Calculated properties

4H-SiC (P63mc) with a substitutional Pb concentration of 3.0×10²¹/cm³ (6.25% of C lattice sites), periodic neutral impurity centers of 3m symmetry, hexagonal site with a first shell of 4 Si, pristine r2SCAN lattice vectors, non-SOC calculation by HSE06 on r²SCAN geometries (remark: not checked against measurements; the structure may be peculiar to so small a cell; another form is close in energy, and other methods may prefer it; the doped cell is a semimetal) => theoretical mean energy of the fourth-lowest impurity band in the gap (above the valence band edge) 3.24 eV, theoretical bottom of the fourth-lowest impurity band in the gap (above the valence band edge) 2.67 eV, theoretical top of the fourth-lowest impurity band in the gap (above the valence band edge) 3.77 eV, filling of the fourth-lowest impurity band in the gap 11 %, share on Pb of the fourth-lowest impurity band in the gap 33 %, share on Pb's neighbors of the fourth-lowest impurity band in the gap 24 %